[r²SCAN+rVV10] CaPb2SnTe2Se2 (P4/mmm, #123): heat of formation = -0.87 eV per atom
[r2SCAN] Sc3Fe2RuGa9 (P4/mmm, #123): heat of formation = -0.47 eV per atom
[r2SCAN] BaSn2AsN (Pna21): heat of formation = -0.50 eV per atom
[r2SCAN] Tl2WO6 (Pbca): heat of formation = -1.44 eV per atom